Q: What does r²SCAN+U give for AlCoNiO4 (P4122)?
A: The net moment is 0.00 μB/atom.

Q: What does r²SCAN+rVV10 give for KOH·2H2O (I4mm)?
A: The net moment is 0.00 μB/atom.

Task: estimate the r²SCAN result for VTiC2 (R-3m).
Answer: net moment 0.00 μB/atom

Task: estimate the r²SCAN+rVV10 result for PbTa2S3 (P-6m2).
Answer: net moment 0.00 μB/atom

Q: What does r²SCAN give for RuNaAs (P4/nmm)?
A: The net moment is 0.00 μB/atom.

Task: estimate the PBE result for Rb2LiVSe4 (Fddd).
Answer: net moment 0.00 μB/atom

Q: What does r²SCAN give for ReBaN2 (P4/mmm)?
A: The net moment is 0.00 μB/atom.

Task: estimate the r²SCAN result for Li2PdP (P63/mmc).
Answer: net moment 0.00 μB/atom

Q: What does r²SCAN give for UPd2Ge2 (I4/mmm)?
A: The net moment is 0.00 μB/atom.

Q: What does HSE06 give for Ag2K3O4 (C2/m)?
A: The net moment is 0.00 μB/atom.

Task: estimate the r²SCAN result for Fe3MnPr4Si4 (P-4m2) (remark: 4f moments left out).
Answer: net moment 0.00 μB/atom

Q: What does HSE06+D3 give for CdAg2SeI2 (Cmc21)?
A: The net moment is 0.00 μB/atom.

Task: estimate the PBE result for EuGa2 (P63/mmc).
Answer: net moment 2.33 μB/atom

Q: What does r²SCAN give for PtRhV (Cmcm)?
A: The net moment is 0.00 μB/atom.

Q: What does r²SCAN+rVV10 give for Si2NF5 (P21)?
A: The net moment is 0.00 μB/atom.

Q: What does r²SCAN give for Co6YLuB4 (P6/mmm)?
A: The net moment is 0.05 μB/atom.

Q: What does rev-vdW-DF2 give for Ba2SeBr3 (P-1)?
A: The net moment is 0.00 μB/atom.

Q: What does r²SCAN give for K2BaI4 (Fd-3m)?
A: The net moment is 0.00 μB/atom.

Q: What does r²SCAN give for FeNa2Cl4 (Pbam)?
A: The net moment is 0.00 μB/atom.

Q: What does PBE give for Ir3OsY2B4 (C2)?
A: The net moment is 0.00 μB/atom.

Task: estimate the r²SCAN+U result for Fe2(SO4)2(OH)·H2O (P1).
Answer: net moment 0.00 μB/atom

Q: What does r²SCAN give for CsPbO(CO3) (C2)?
A: The net moment is 0.00 μB/atom.

Q: What does r²SCAN give for Fe2La2S5 (Cmc21)?
A: The net moment is 0.00 μB/atom.

Q: What does r²SCAN give for Li4NaNBr2 (R-3m)?
A: The net moment is 0.00 μB/atom.

Q: What does r²SCAN give for Ca3ScAs3 (R3c)?
A: The net moment is 0.00 μB/atom.

Q: What does PBE give for U2Mo (I4/mmm)?
A: The net moment is 0.00 μB/atom.

Task: estimate the r²SCAN result for Bi2Sr2Ba4O11 (I4/m).
Answer: net moment 0.00 μB/atom

Task: estimate the PBE result for Ir6Hf2B7 (P-3).
Answer: net moment 0.00 μB/atom

Task: estimate the r²SCAN result for A15 SnZr3.
Answer: net moment 0.25 μB/atom

Task: estimate the r²SCAN+rVV10 result for GdKGeS4 (P21) (remark: the magnetic order is undecided).
Answer: net moment 0.00 μB/atom

Task: estimate the r²SCAN+rVV10 result for Cs2HBr (R-3m).
Answer: net moment 0.00 μB/atom

Q: What does r²SCAN give for KCuGaF6 (P-421m)?
A: The net moment is 0.00 μB/atom.